crystal  symmetry  system  theory  remark  result
LiVSe2  R3m  -  PET-OMAD-S+D3(BJ) (machine-learned potential)  -  minimum optical phonon frequency ω_min at the Γ point (imaginary modes negative) 161.5 cm⁻¹
Fe1 K2 O4 Tl1  I-4  -  LDA+U  not the ground state  theoretical widest band gap in the vicinity of the Fermi level 0.638 eV; theoretical HOMO-LUMO energy gap ΔEHL 0.638 eV
Ca2Ag4SnGe3  Amm2  -  MS-PBEl  -  N(E) within ~0.4 eV of EF 0.330 states/eV per atom
Cu1 F6 Ni1 Sr1  C2  neutral F_i center, 27-atom cell  HSE06  doubtful  theoretical widest band gap in the vicinity of the Fermi level 2.282 eV